| crystal | space group | case | functional | surface energy σ [J/m²] |
|---|---|---|---|---|
| ZnInGaTe4 | I-4 | (110) facet | r2SCAN+rVV10 | 0.6 |
| Ho3N2 | P-3m1 | (0001) surface | r²SCAN | 1.2 |
| Sr2GeS4 | P21/m | (11-2) facet | r²SCAN | 0.4 |
| Ta3Cr8Al | P3m1 | (11-22) surface, no spin | r²SCAN | 3.3 |